r2SCAN+rVV10 predicts that the reaction SbH3(g) → SbH2* + H* (dissociative adsorption) at facing atoms of two dimer rows (bare Si and bare Si) on bare (001) face of silicon in its (2×1) phase (cell area 2.36 nm²) (remark: a state with two lone dangling bonds may have a lower, spin-polarized form) has a length of the new Sb-Si bond in the product of 2.60 Å and a length of the new H-Si bond in the product of 1.49 Å.